PbHg4S5 (Imm2) by PET-OMat-S (machine-learned potential) → lowest zone-centre optic mode frequency (negative when imaginary) 19.55 cm^-1
BaZrO₂ (barium zirconium oxide) (R3m, no. 160) by SevenNet-0 (machine-learned potential) → lowest zone-centre optic mode frequency (negative when imaginary) 61.48 cm^-1